Relaxed structures from a DFT study of Ag at the coincidence interface of Cu(111) with W(110)

They can include metastable forms and reference structures, such as a clean host or a free molecule. Learned potentials proposed many of the starting structures, and made any amorphous part.

A periodic cell (AgCu119W64), relaxed in r2SCAN with the first 36 atoms held:
184
Lattice="0 8.7579 0 -12.641 0 0 0 0.7303 21.6054" pbc="T T T"
W -0.008 2.207 18.65
W -1.585 4.397 18.65
W -0.008 6.586 18.65
W -1.585 8.776 18.65
W -6.326 2.131 18.687
W -9.49 2.154 18.694
W -3.163 2.186 18.675
W -7.908 4.32 18.687
W -4.744 4.343 18.694
W -11.07 4.376 18.675
W -9.49 6.533 18.694
W -6.326 6.51 18.687
W -3.163 6.565 18.675
W -7.908 8.699 18.687
W -4.744 8.722 18.694
W -11.07 8.755 18.675
Cu -0.149 0.766 20.852
Cu -2.719 0.875 20.915
Cu -7.755 1.314 20.92
Cu -1.443 2.955 20.852
Cu -11.514 3.065 20.915
Cu -6.479 3.503 20.92
Cu -0.149 5.145 20.852
Cu -2.719 5.254 20.915
Cu -7.755 5.693 20.92
Cu -1.443 7.334 20.852
Cu -11.514 7.444 20.915
Cu -6.479 7.882 20.92
Cu -10.264 1.044 20.977
Cu -5.219 1.21 20.967
Cu -3.969 3.233 20.977
Cu -9.015 3.4 20.967
Cu -10.264 5.423 20.977
Cu -5.219 5.589 20.967
Cu -3.969 7.612 20.977
Cu -9.015 7.779 20.967
Cu -0.153 1.714 1.346
Cu -1.425 3.902 1.345
Cu -0.153 6.093 1.344
Cu -1.425 8.283 1.344
Cu -2.7 1.745 1.379
Cu -10.24 1.807 1.418
Cu -7.729 1.892 1.43
Cu -5.24 1.86 1.437
Cu -11.519 3.935 1.379
Cu -3.976 3.994 1.414
Cu -8.978 4.053 1.435
Cu -6.488 4.081 1.43
Cu -2.697 6.126 1.375
Cu -10.242 6.188 1.414
Cu -5.24 6.24 1.436
Cu -7.73 6.272 1.429
Cu -11.519 8.316 1.378
Cu -8.976 8.432 1.439
Cu -3.978 8.374 1.418
Cu -6.488 8.458 1.432
Cu -1.412 1.043 3.412
Cu -11.524 1.059 3.431
Cu -2.679 3.245 3.434
Cu -0.15 3.232 3.411
Cu -11.526 5.438 3.427
Cu -1.41 5.422 3.409
Cu -2.676 7.628 3.431
Cu -0.15 7.613 3.409
Cu -8.988 1.103 3.5
Cu -6.474 1.103 3.504
Cu -3.949 1.079 3.472
Cu -10.255 3.271 3.467
Cu -7.731 3.301 3.502
Cu -5.212 3.289 3.49
Cu -8.997 5.486 3.485
Cu -6.474 5.493 3.502
Cu -3.94 5.463 3.456
Cu -10.257 7.653 3.464
Cu -7.73 7.678 3.51
Cu -5.214 7.666 3.5
Cu -10.261 0.346 5.525
Cu -2.65 0.327 5.495
Cu -0.14 0.313 5.482
Cu -11.524 2.512 5.496
Cu -6.457 2.539 5.544
Cu -3.921 2.535 5.53
Cu -1.393 2.502 5.481
Cu -10.268 4.723 5.52
Cu -2.644 4.704 5.49
Cu -0.139 4.692 5.478
Cu -7.753 4.772 5.536
Cu -5.16 4.76 5.517
Cu -11.525 6.893 5.493
Cu -3.91 6.92 5.521
Cu -1.392 6.883 5.479
Cu -7.724 0.366 5.578
Cu -5.188 0.355 5.56
Cu -8.988 2.554 5.563
Cu -8.999 6.938 5.555
Cu -6.458 6.941 5.583
Cu -0.136 1.718 7.567
Cu -10.286 1.8 7.582
Cu -7.751 1.842 7.644
Cu -5.137 1.823 7.621
Cu -2.61 1.757 7.561
Cu -11.544 3.938 7.559
Cu -1.362 3.915 7.56
Cu -9.05 4.046 7.617
Cu -3.833 3.996 7.586
Cu -2.616 6.141 7.556
Cu -0.137 6.102 7.563
Cu -10.282 6.184 7.577
Cu -5.138 6.313 7.622
Cu -11.538 8.316 7.561
Cu -1.372 8.292 7.564
Cu -9.017 8.436 7.617
Cu -3.869 8.395 7.586
Ag -6.442 4.092 7.671
Cu -7.751 6.334 7.652
Cu -6.445 8.471 7.655
Cu -3.884 1.136 9.649
Cu -2.621 3.146 9.639
Cu -10.264 3.277 9.637
Cu -11.496 5.31 9.645
Cu -3.899 5.514 9.626
Cu -2.648 7.527 9.64
Cu -10.247 7.656 9.634
Cu -1.386 0.842 9.689
Cu -11.497 0.923 9.65
Cu -9.006 1.263 9.698
Cu -0.114 3.021 9.694
Cu -1.39 5.23 9.682
Cu -8.998 5.64 9.684
Cu -0.116 7.402 9.693
Cu -5.144 7.881 9.703
Cu -6.429 1.405 9.758
Cu -5.094 3.469 9.764
Cu -7.764 3.563 9.815
Cu -6.428 5.805 9.789
Cu -7.728 7.96 9.755
W -11.056 2.185 11.918
W -1.578 2.205 11.924
W -9.479 4.345 11.934
W -12.637 4.397 11.92
W -3.161 4.371 11.913
W -4.738 6.531 11.934
W -11.057 6.564 11.915
W -1.578 6.584 11.921
W -9.478 8.722 11.936
W -3.157 8.749 11.921
W -12.637 8.775 11.924
W -7.897 2.126 11.971
W -4.74 2.143 11.954
W -6.32 4.322 11.968
W -7.902 6.513 11.959
W -6.32 8.698 11.96
W -6.322 2.146 14.195
W -9.484 2.161 14.182
W -3.161 2.175 14.171
W 0 2.189 14.162
W -7.904 4.339 14.19
W -4.741 4.349 14.181
W -11.062 4.367 14.168
W -1.582 4.378 14.16
W -9.483 6.54 14.18
W -6.321 6.528 14.189
W -3.162 6.553 14.167
W 0 6.567 14.162
W -11.061 8.745 14.168
W -7.903 8.715 14.192
W -4.741 8.724 14.183
W -1.582 8.755 14.163
W -7.905 2.149 16.45
W -11.063 2.177 16.431
W -4.742 2.161 16.445
W -1.583 2.189 16.422
W -6.323 4.339 16.45
W -9.485 4.351 16.443
W -3.164 4.367 16.432
W -0.002 4.379 16.421
W -7.905 6.527 16.449
W -4.743 6.54 16.445
W -11.063 6.556 16.431
W -1.584 6.568 16.422
W -9.485 8.729 16.444
W -3.164 8.745 16.433
W -0.002 8.757 16.422
W -6.323 8.717 16.451

A periodic cell (AgCu119W64), relaxed in r2SCAN with the first 36 atoms held:
184
Lattice="0 8.7579 0 -12.641 0 0 0 0.7303 21.6054" pbc="T T T"
W -0.008 2.207 18.65
W -1.585 4.397 18.65
W -0.008 6.586 18.65
W -1.585 8.776 18.65
W -6.326 2.131 18.687
W -9.49 2.154 18.694
W -3.163 2.186 18.675
W -7.908 4.32 18.687
W -4.744 4.343 18.694
W -11.07 4.376 18.675
W -9.49 6.533 18.694
W -6.326 6.51 18.687
W -3.163 6.565 18.675
W -7.908 8.699 18.687
W -4.744 8.722 18.694
W -11.07 8.755 18.675
Cu -0.149 0.766 20.852
Cu -2.719 0.875 20.915
Cu -7.755 1.314 20.92
Cu -1.443 2.955 20.852
Cu -11.514 3.065 20.915
Cu -6.479 3.503 20.92
Cu -0.149 5.145 20.852
Cu -2.719 5.254 20.915
Cu -7.755 5.693 20.92
Cu -1.443 7.334 20.852
Cu -11.514 7.444 20.915
Cu -6.479 7.882 20.92
Cu -10.264 1.044 20.977
Cu -5.219 1.21 20.967
Cu -3.969 3.233 20.977
Cu -9.015 3.4 20.967
Cu -10.264 5.423 20.977
Cu -5.219 5.589 20.967
Cu -3.969 7.612 20.977
Cu -9.015 7.779 20.967
Cu -0.148 1.711 1.346
Cu -1.418 3.901 1.341
Cu -0.147 6.092 1.344
Cu -1.421 8.279 1.346
Cu -2.693 1.742 1.374
Cu -10.235 1.806 1.417
Cu -7.725 1.892 1.429
Cu -5.236 1.859 1.436
Cu -11.514 3.935 1.377
Cu -3.972 3.993 1.413
Cu -8.973 4.054 1.434
Cu -6.484 4.08 1.43
Cu -2.695 6.122 1.379
Cu -10.235 6.187 1.416
Cu -5.235 6.235 1.438
Cu -7.723 6.271 1.434
Cu -11.514 8.314 1.379
Cu -8.971 8.431 1.439
Cu -3.972 8.369 1.415
Cu -6.482 8.457 1.432
Cu -1.402 1.037 3.413
Cu -11.514 1.056 3.431
Cu -2.66 3.245 3.419
Cu -0.137 3.23 3.408
Cu -11.513 5.437 3.429
Cu -1.399 5.419 3.409
Cu -2.67 7.619 3.436
Cu -0.139 7.609 3.411
Cu -8.979 1.102 3.498
Cu -6.466 1.109 3.502
Cu -3.936 1.073 3.458
Cu -10.248 3.271 3.462
Cu -7.73 3.306 3.497
Cu -5.205 3.289 3.488
Cu -3.937 5.45 3.47
Cu -8.981 5.484 3.495
Cu -6.465 5.485 3.512
Cu -10.245 7.65 3.466
Cu -7.718 7.68 3.514
Cu -5.204 7.656 3.49
Cu -10.243 0.339 5.526
Cu -5.175 0.33 5.519
Cu -2.64 0.318 5.498
Cu -0.121 0.307 5.483
Cu -11.506 2.509 5.493
Cu -3.876 2.545 5.479
Cu -1.368 2.498 5.476
Cu -6.477 2.583 5.532
Cu -10.245 4.721 5.523
Cu -2.628 4.704 5.489
Cu -0.119 4.688 5.48
Cu -11.506 6.888 5.496
Cu -3.904 6.897 5.526
Cu -1.374 6.879 5.481
Cu -7.705 0.377 5.584
Cu -8.986 2.553 5.555
Cu -5.178 4.735 5.565
Cu -7.718 4.759 5.576
Cu -8.978 6.934 5.56
Cu -6.446 6.931 5.577
Cu -2.544 1.746 7.562
Cu -0.094 1.715 7.566
Cu -10.259 1.789 7.58
Cu -7.754 1.889 7.649
Ag -5.148 1.868 7.632
Cu -11.508 3.929 7.562
Cu -1.343 3.914 7.559
Cu -8.988 4.045 7.612
Cu -3.839 4.064 7.583
Cu -2.583 6.147 7.561
Cu -0.106 6.092 7.569
Cu -10.256 6.169 7.58
Cu -5.152 6.249 7.624
Cu -7.721 6.267 7.647
Cu -11.507 8.304 7.566
Cu -3.84 8.34 7.587
Cu -1.337 8.287 7.564
Cu -8.988 8.418 7.616
Cu -6.46 8.402 7.645
Cu -6.457 4.135 7.659
Cu -2.629 3.163 9.624
Cu -10.218 3.254 9.631
Cu -3.867 5.542 9.638
Cu -2.61 7.542 9.647
Cu -10.217 7.63 9.635
Cu -1.34 0.847 9.683
Cu -11.463 0.907 9.658
Cu -3.82 1.116 9.696
Cu -8.979 1.234 9.688
Cu -0.091 3.017 9.694
Cu -5.127 3.53 9.74
Cu -7.703 3.552 9.747
Cu -1.366 5.227 9.684
Cu -11.467 5.285 9.656
Cu -8.971 5.612 9.682
Cu -0.085 7.388 9.701
Cu -5.13 7.879 9.702
Cu -6.432 1.395 9.818
Cu -6.412 5.779 9.762
Cu -7.706 7.932 9.753
W -4.747 2.148 11.947
W -11.062 2.188 11.917
W -1.587 2.203 11.916
W -9.483 4.346 11.931
W -3.166 4.368 11.913
W -0.002 4.396 11.924
W -4.747 6.526 11.938
W -11.06 6.566 11.918
W -1.58 6.58 11.925
W -9.482 8.725 11.932
W -3.16 8.74 11.936
W 0 8.774 11.927
W -7.908 2.136 11.963
W -6.331 4.322 11.966
W -7.905 6.513 11.959
W -6.325 8.694 11.97
W -6.325 2.148 14.192
W -9.487 2.163 14.18
W -3.165 2.175 14.169
W -0.004 2.189 14.161
W -7.908 4.34 14.191
W -4.744 4.348 14.181
W -11.065 4.368 14.168
W -1.586 4.375 14.161
W -9.486 6.541 14.179
W -6.325 6.526 14.192
W -3.166 6.55 14.17
W -0.003 6.567 14.164
W -11.064 8.747 14.168
W -7.907 8.718 14.191
W -4.745 8.724 14.185
W -1.584 8.755 14.165
W -7.907 2.149 16.449
W -11.065 2.178 16.432
W -4.745 2.161 16.445
W -1.585 2.189 16.422
W -9.487 4.351 16.443
W -3.166 4.366 16.433
W -0.004 4.378 16.422
W -7.907 6.528 16.45
W -4.745 6.539 16.446
W -11.065 6.557 16.432
W -1.586 6.567 16.422
W -9.486 8.73 16.443
W -3.166 8.745 16.433
W -0.003 8.758 16.422
W -6.325 4.338 16.45
W -6.325 8.717 16.451

A periodic cell (AgCu119W64), relaxed in r2SCAN with the first 36 atoms held:
184
Lattice="0 8.7579 0 -12.641 0 0 0 0.7303 21.6054" pbc="T T T"
W -0.008 2.207 18.65
W -1.585 4.397 18.65
W -0.008 6.586 18.65
W -1.585 8.776 18.65
W -6.326 2.131 18.687
W -9.49 2.154 18.694
W -3.163 2.186 18.675
W -7.908 4.32 18.687
W -4.744 4.343 18.694
W -11.07 4.376 18.675
W -9.49 6.533 18.694
W -6.326 6.51 18.687
W -3.163 6.565 18.675
W -7.908 8.699 18.687
W -4.744 8.722 18.694
W -11.07 8.755 18.675
Cu -0.149 0.766 20.852
Cu -2.719 0.875 20.915
Cu -7.755 1.314 20.92
Cu -1.443 2.955 20.852
Cu -11.514 3.065 20.915
Cu -6.479 3.503 20.92
Cu -0.149 5.145 20.852
Cu -2.719 5.254 20.915
Cu -7.755 5.693 20.92
Cu -1.443 7.334 20.852
Cu -11.514 7.444 20.915
Cu -6.479 7.882 20.92
Cu -10.264 1.044 20.977
Cu -5.219 1.21 20.967
Cu -3.969 3.233 20.977
Cu -9.015 3.4 20.967
Cu -10.264 5.423 20.977
Cu -5.219 5.589 20.967
Cu -3.969 7.612 20.977
Cu -9.015 7.779 20.967
Cu -0.154 1.698 1.339
Cu -1.428 3.888 1.339
Cu -0.154 6.074 1.342
Cu -1.427 8.265 1.34
Cu -2.703 1.733 1.373
Cu -10.239 1.796 1.412
Cu -7.73 1.884 1.434
Cu -5.241 1.853 1.441
Cu -11.519 3.922 1.373
Cu -8.975 4.046 1.433
Cu -3.982 3.988 1.413
Cu -6.489 4.075 1.432
Cu -2.701 6.112 1.378
Cu -10.242 6.175 1.418
Cu -5.242 6.234 1.439
Cu -7.73 6.266 1.432
Cu -11.52 8.299 1.375
Cu -8.979 8.422 1.44
Cu -3.978 8.364 1.419
Cu -6.489 8.453 1.435
Cu -11.525 1.033 3.417
Cu -1.417 1.015 3.399
Cu -2.69 3.229 3.418
Cu -0.152 3.208 3.398
Cu -10.248 3.256 3.449
Cu -11.527 5.408 3.429
Cu -1.416 5.392 3.411
Cu -2.679 7.603 3.436
Cu -0.153 7.573 3.398
Cu -8.993 1.086 3.498
Cu -6.476 1.101 3.514
Cu -3.948 1.062 3.471
Cu -7.729 3.292 3.506
Cu -5.22 3.281 3.495
Cu -3.953 5.446 3.466
Cu -8.989 5.47 3.494
Cu -6.476 5.483 3.509
Cu -10.26 7.63 3.469
Cu -7.733 7.67 3.512
Cu -5.216 7.658 3.501
Cu -0.143 0.242 5.434
Cu -1.426 2.484 5.438
Cu -10.266 0.314 5.53
Cu -2.655 0.294 5.502
Cu -11.499 2.495 5.451
Cu -8.98 2.535 5.548
Cu -3.939 2.515 5.515
Cu -10.25 4.695 5.515
Cu -2.671 4.677 5.488
Cu -0.144 4.651 5.487
Cu -11.524 6.844 5.495
Cu -1.401 6.836 5.485
Cu -3.926 6.893 5.527
Cu -5.193 0.349 5.562
Cu -7.725 0.361 5.579
Cu -6.461 2.556 5.574
Cu -7.721 4.744 5.574
Cu -5.198 4.732 5.556
Cu -8.991 6.914 5.558
Cu -6.461 6.934 5.577
Cu -2.711 1.732 7.553
Ag -0.148 1.682 7.586
Cu -10.208 1.774 7.573
Cu -5.195 1.84 7.615
Cu -7.707 1.868 7.638
Cu -11.503 3.944 7.561
Cu -1.423 3.925 7.566
Cu -8.98 4.018 7.607
Cu -3.918 3.971 7.577
Cu -6.451 4.064 7.642
Cu -10.255 6.132 7.578
Cu -2.656 6.094 7.565
Cu -0.144 6.059 7.582
Cu -7.717 6.247 7.638
Cu -5.183 6.219 7.616
Cu -11.506 8.223 7.574
Cu -1.418 8.204 7.584
Cu -3.912 8.342 7.585
Cu -8.987 8.392 7.612
Cu -6.451 8.437 7.643
Cu -3.932 1.077 9.636
Cu -2.664 3.097 9.647
Cu -10.23 3.231 9.629
Cu -3.929 5.444 9.632
Cu -10.213 7.592 9.635
Cu -1.431 0.778 9.75
Cu -11.444 0.862 9.706
Cu -8.966 1.214 9.678
Cu -6.438 1.339 9.748
Cu -5.171 3.424 9.686
Cu -7.714 3.515 9.739
Cu -1.403 5.188 9.709
Cu -11.481 5.269 9.667
Cu -8.973 5.579 9.675
Cu -6.438 5.718 9.743
Cu -0.113 7.367 9.711
Cu -2.687 7.464 9.659
Cu -5.176 7.808 9.687
Cu -7.715 7.896 9.739
Cu -0.105 2.996 9.777
W -11.053 2.189 11.931
W -4.736 2.15 11.934
W -1.58 2.207 11.941
W -9.476 4.343 11.929
W -12.636 4.404 11.945
W -3.155 4.371 11.918
W -4.735 6.528 11.931
W -11.057 6.566 11.922
W -1.575 6.587 11.932
W -9.477 8.723 11.927
W -12.637 8.775 11.941
W -3.159 8.75 11.922
W -7.896 2.131 11.956
W -6.316 4.318 11.953
W -7.897 6.509 11.952
W -6.317 8.696 11.955
W -6.32 2.148 14.186
W -12.64 2.191 14.172
W -9.48 2.162 14.18
W -3.162 2.176 14.171
W -7.901 4.339 14.185
W -4.74 4.35 14.177
W -11.058 4.37 14.174
W -1.582 4.38 14.17
W -9.48 6.542 14.177
W -6.32 6.527 14.185
W -12.64 6.57 14.171
W -3.162 6.555 14.169
W -11.059 8.747 14.172
W -7.901 8.717 14.185
W -4.741 8.727 14.178
W -1.582 8.757 14.169
W -7.903 2.15 16.448
W -11.061 2.178 16.433
W -4.743 2.162 16.444
W -1.584 2.19 16.425
W -6.322 4.339 16.448
W -9.482 4.352 16.443
W -3.164 4.368 16.433
W -0.001 4.38 16.425
W -7.903 6.529 16.447
W -4.743 6.541 16.444
W -11.061 6.557 16.433
W -1.584 6.569 16.425
W -9.482 8.73 16.443
W -6.322 8.718 16.448
W -3.164 8.747 16.433
W -0.001 8.758 16.425

A periodic cell (AgCu119W64), relaxed in r2SCAN with the first 36 atoms held:
184
Lattice="0 8.7579 0 -12.641 0 0 0 0.7303 21.6054" pbc="T T T"
W -0.008 2.207 18.65
W -1.585 4.397 18.65
W -0.008 6.586 18.65
W -1.585 8.776 18.65
W -6.326 2.131 18.687
W -9.49 2.154 18.694
W -3.163 2.186 18.675
W -7.908 4.32 18.687
W -4.744 4.343 18.694
W -11.07 4.376 18.675
W -9.49 6.533 18.694
W -6.326 6.51 18.687
W -3.163 6.565 18.675
W -7.908 8.699 18.687
W -4.744 8.722 18.694
W -11.07 8.755 18.675
Cu -0.149 0.766 20.852
Cu -2.719 0.875 20.915
Cu -7.755 1.314 20.92
Cu -1.443 2.955 20.852
Cu -11.514 3.065 20.915
Cu -6.479 3.503 20.92
Cu -0.149 5.145 20.852
Cu -2.719 5.254 20.915
Cu -7.755 5.693 20.92
Cu -1.443 7.334 20.852
Cu -11.514 7.444 20.915
Cu -6.479 7.882 20.92
Cu -10.264 1.044 20.977
Cu -5.219 1.21 20.967
Cu -3.969 3.233 20.977
Cu -9.015 3.4 20.967
Cu -10.264 5.423 20.977
Cu -5.219 5.589 20.967
Cu -3.969 7.612 20.977
Cu -9.015 7.779 20.967
Cu -0.15 1.707 1.347
Cu -1.42 3.894 1.339
Cu -0.146 6.088 1.341
Cu -1.421 8.274 1.345
Cu -2.695 1.735 1.373
Cu -10.236 1.804 1.417
Cu -7.725 1.89 1.435
Cu -5.237 1.855 1.437
Cu -11.515 3.93 1.38
Cu -8.973 4.05 1.439
Cu -3.974 3.988 1.411
Cu -6.487 4.077 1.43
Cu -2.695 6.117 1.372
Cu -10.237 6.183 1.415
Cu -5.239 6.236 1.435
Cu -7.728 6.271 1.429
Cu -11.514 8.311 1.378
Cu -8.973 8.431 1.437
Cu -3.974 8.363 1.414
Cu -6.484 8.457 1.436
Cu -1.405 1.029 3.414
Cu -11.516 1.051 3.431
Cu -2.668 3.23 3.418
Cu -0.142 3.221 3.413
Cu -11.514 5.43 3.428
Cu -1.394 5.413 3.395
Cu -2.67 7.607 3.432
Cu -0.138 7.604 3.409
Cu -8.981 1.099 3.498
Cu -6.465 1.107 3.516
Cu -3.94 1.055 3.454
Cu -10.248 3.264 3.467
Cu -7.722 3.298 3.514
Cu -5.21 3.281 3.487
Cu -3.942 5.449 3.454
Cu -8.985 5.479 3.495
Cu -6.479 5.49 3.496
Cu -10.247 7.646 3.464
Cu -7.725 7.681 3.51
Cu -5.208 7.656 3.498
Cu -2.612 4.702 5.441
Cu -10.245 0.334 5.525
Cu -2.639 0.295 5.494
Cu -0.123 0.301 5.484
Cu -11.509 2.499 5.498
Cu -3.909 2.481 5.475
Cu -1.383 2.486 5.486
Cu -10.244 4.712 5.522
Cu -0.115 4.678 5.479
Cu -5.215 4.754 5.509
Cu -11.505 6.88 5.494
Cu -3.909 6.891 5.529
Cu -1.369 6.87 5.475
Cu -5.183 0.339 5.556
Cu -7.712 0.375 5.582
Cu -8.978 2.546 5.561
Cu -6.444 2.563 5.584
Cu -7.722 4.752 5.576
Cu -8.98 6.928 5.558
Cu -6.458 6.942 5.575
Cu -2.575 1.7 7.567
Cu -0.098 1.7 7.574
Cu -10.25 1.778 7.581
Cu -5.191 1.792 7.614
Cu -7.713 1.877 7.646
Cu -11.49 3.919 7.563
Cu -1.291 3.891 7.569
Cu -8.987 4.031 7.615
Ag -3.872 3.984 7.58
Cu -0.102 6.085 7.568
Cu -10.252 6.161 7.578
Cu -2.574 6.176 7.558
Cu -7.717 6.262 7.644
Cu -5.186 6.277 7.624
Cu -11.505 8.296 7.564
Cu -1.337 8.284 7.567
Cu -8.983 8.411 7.614
Cu -3.876 8.367 7.583
Cu -6.483 4.078 7.655
Cu -6.452 8.443 7.651
Cu -3.892 1.127 9.633
Cu -10.218 3.244 9.636
Cu -2.63 7.54 9.638
Cu -10.22 7.621 9.632
Cu -1.364 0.835 9.697
Cu -11.464 0.896 9.659
Cu -8.97 1.226 9.681
Cu -0.081 3.003 9.704
Cu -2.601 3.113 9.689
Cu -1.383 5.215 9.682
Cu -11.472 5.278 9.655
Cu -3.892 5.542 9.677
Cu -8.974 5.604 9.68
Cu -0.096 7.381 9.7
Cu -7.708 7.917 9.748
Cu -5.143 7.859 9.704
Cu -6.422 1.372 9.758
Cu -7.713 3.539 9.753
Cu -5.16 3.48 9.752
Cu -6.421 5.754 9.756
W -4.743 2.145 11.945
W -11.059 2.185 11.919
W -1.574 2.199 11.937
W -9.481 4.344 11.931
W -3.166 4.369 11.926
W -0.002 4.396 11.924
W -4.751 6.532 11.947
W -11.061 6.563 11.916
W -1.585 6.582 11.919
W -9.481 8.723 11.929
W -3.163 8.749 11.918
W -12.638 8.772 11.927
W -7.902 2.133 11.958
W -6.329 4.324 11.969
W -7.904 6.511 11.957
W -6.326 8.699 11.962
W -6.325 2.148 14.192
W -9.485 2.161 14.178
W -3.165 2.173 14.172
W -0.002 2.188 14.166
W -7.907 4.339 14.19
W -4.744 4.348 14.184
W -11.064 4.367 14.168
W -1.585 4.377 14.164
W -9.486 6.541 14.178
W -6.326 6.528 14.193
W -3.165 6.554 14.169
W -0.003 6.567 14.162
W -11.063 8.745 14.168
W -7.907 8.717 14.189
W -4.744 8.727 14.183
W -1.585 8.753 14.164
W -7.906 2.149 16.449
W -11.064 2.178 16.432
W -4.744 2.161 16.446
W -1.585 2.189 16.423
W -9.486 4.351 16.443
W -3.166 4.367 16.433
W -0.003 4.379 16.422
W -7.907 6.528 16.449
W -4.745 6.54 16.445
W -11.064 6.556 16.431
W -1.585 6.568 16.422
W -9.486 8.73 16.443
W -3.166 8.745 16.433
W -0.003 8.757 16.422
W -6.325 4.338 16.45
W -6.325 8.718 16.45

A periodic cell (AgCu119W64), relaxed in r2SCAN with the first 36 atoms held:
184
Lattice="0 8.7579 0 -12.641 0 0 0 0.7303 21.6054" pbc="T T T"
W -0.008 2.207 18.65
W -1.585 4.397 18.65
W -0.008 6.586 18.65
W -1.585 8.776 18.65
W -6.326 2.131 18.687
W -9.49 2.154 18.694
W -3.163 2.186 18.675
W -7.908 4.32 18.687
W -4.744 4.343 18.694
W -11.07 4.376 18.675
W -9.49 6.533 18.694
W -6.326 6.51 18.687
W -3.163 6.565 18.675
W -7.908 8.699 18.687
W -4.744 8.722 18.694
W -11.07 8.755 18.675
Cu -0.149 0.766 20.852
Cu -2.719 0.875 20.915
Cu -7.755 1.314 20.92
Cu -1.443 2.955 20.852
Cu -11.514 3.065 20.915
Cu -6.479 3.503 20.92
Cu -0.149 5.145 20.852
Cu -2.719 5.254 20.915
Cu -7.755 5.693 20.92
Cu -1.443 7.334 20.852
Cu -11.514 7.444 20.915
Cu -6.479 7.882 20.92
Cu -10.264 1.044 20.977
Cu -5.219 1.21 20.967
Cu -3.969 3.233 20.977
Cu -9.015 3.4 20.967
Cu -10.264 5.423 20.977
Cu -5.219 5.589 20.967
Cu -3.969 7.612 20.977
Cu -9.015 7.779 20.967
Cu -0.159 1.701 1.34
Cu -1.433 3.89 1.338
Cu -0.161 6.081 1.346
Cu -1.433 8.266 1.339
Cu -2.709 1.732 1.37
Cu -10.25 1.799 1.419
Cu -7.74 1.887 1.435
Cu -5.253 1.853 1.433
Cu -11.525 3.929 1.374
Cu -8.987 4.048 1.438
Cu -3.989 3.985 1.409
Cu -6.502 4.078 1.428
Cu -2.708 6.107 1.373
Cu -10.249 6.181 1.417
Cu -5.25 6.232 1.439
Cu -7.74 6.268 1.433
Cu -11.528 8.305 1.381
Cu -8.987 8.426 1.44
Cu -3.987 8.362 1.411
Cu -6.498 8.453 1.435
Cu -11.543 1.04 3.433
Cu -1.427 1.017 3.396
Cu -2.697 3.227 3.416
Cu -0.158 3.217 3.395
Cu -11.539 5.424 3.429
Cu -1.428 5.395 3.41
Cu -2.696 7.59 3.415
Cu -0.169 7.59 3.414
Cu -9.008 1.093 3.501
Cu -6.492 1.101 3.512
Cu -3.968 1.06 3.451
Cu -10.27 3.261 3.463
Cu -7.752 3.296 3.507
Cu -5.244 3.281 3.478
Cu -3.966 5.434 3.463
Cu -9.007 5.475 3.496
Cu -6.495 5.485 3.507
Cu -10.274 7.639 3.468
Cu -7.747 7.674 3.512
Cu -5.23 7.655 3.499
Cu -2.682 0.256 5.439
Cu -1.393 2.489 5.43
Cu -10.284 0.326 5.528
Cu -0.17 0.285 5.489
Cu -11.535 2.493 5.488
Cu -3.978 2.526 5.472
Cu -10.279 4.709 5.523
Cu -5.228 4.725 5.546
Cu -2.679 4.667 5.496
Cu -0.155 4.669 5.477
Cu -1.419 6.841 5.484
Cu -11.546 6.872 5.497
Cu -3.949 6.869 5.518
Cu -5.212 0.347 5.559
Cu -7.748 0.367 5.58
Cu -9.014 2.544 5.556
Cu -6.496 2.555 5.569
Cu -7.751 4.749 5.575
Cu -9.014 6.923 5.56
Cu -6.485 6.935 5.577
Ag -2.655 1.715 7.564
Cu -0.096 1.697 7.563
Cu -10.28 1.783 7.578
Cu -5.261 1.843 7.61
Cu -7.763 1.874 7.642
Cu -11.547 3.918 7.557
Cu -1.379 3.932 7.571
Cu -9.025 4.035 7.613
Cu -3.958 4.002 7.574
Cu -6.498 4.062 7.638
Cu -2.662 6.095 7.569
Cu -0.152 6.073 7.572
Cu -10.295 6.161 7.579
Cu -5.224 6.199 7.61
Cu -7.757 6.255 7.642
Cu -1.381 8.213 7.585
Cu -11.549 8.288 7.564
Cu -3.957 8.28 7.577
Cu -9.024 8.409 7.615
Cu -6.49 8.437 7.64
Cu -11.521 0.916 9.649
Cu -10.282 3.268 9.63
Cu -11.527 5.29 9.645
Cu -3.967 5.44 9.637
Cu -10.275 7.648 9.632
Cu -1.42 0.779 9.749
Cu -4.001 1.043 9.674
Cu -9.029 1.245 9.691
Cu -6.492 1.342 9.742
Cu -0.165 2.999 9.692
Cu -2.729 3.111 9.713
Cu -5.221 3.416 9.673
Cu -7.765 3.537 9.746
Cu -1.44 5.191 9.707
Cu -9.03 5.623 9.687
Cu -6.485 5.711 9.739
Cu -0.144 7.372 9.706
Cu -2.716 7.47 9.659
Cu -5.227 7.778 9.675
Cu -7.762 7.916 9.745
W -11.05 2.18 11.914
W -4.732 2.163 11.937
W -1.567 2.209 11.939
W -9.471 4.338 11.929
W -12.631 4.394 11.922
W -3.152 4.386 11.933
W -4.732 6.539 11.932
W -11.049 6.557 11.914
W -1.569 6.59 11.93
W -9.469 8.717 11.931
W -12.624 8.771 11.931
W -3.148 8.756 11.929
W -7.891 2.131 11.957
W -6.312 4.324 11.953
W -7.89 6.51 11.953
W -6.309 8.705 11.95
W -12.634 2.189 14.165
W -9.477 2.161 14.176
W -6.316 2.151 14.186
W -3.158 2.18 14.172
W -7.898 4.34 14.185
W -11.055 4.366 14.166
W -4.737 4.354 14.18
W -1.576 4.381 14.167
W -9.477 6.539 14.176
W -6.316 6.53 14.185
W -12.634 6.567 14.164
W -3.157 6.559 14.172
W -11.054 8.745 14.168
W -7.897 8.718 14.185
W -4.737 8.732 14.178
W -1.576 8.758 14.168
W -7.901 2.15 16.447
W -11.059 2.178 16.431
W -4.74 2.163 16.444
W -1.581 2.191 16.424
W -6.32 4.34 16.448
W -12.639 4.379 16.423
W -9.481 4.351 16.442
W -3.162 4.369 16.434
W -7.902 6.529 16.447
W -4.741 6.543 16.444
W -11.059 6.556 16.431
W -1.58 6.569 16.424
W -9.48 8.73 16.442
W -6.32 8.719 16.448
W -3.162 8.748 16.434
W -12.639 8.758 16.423
